## AgAuNiSn [P3m1], at 2.5 GPa
DFT (LDA) results
volume per atom: 16.3 Å³ per atom

## LiSe [Cmce]
DFT (r2SCAN) results
volume per atom: 19.5 Å³ per atom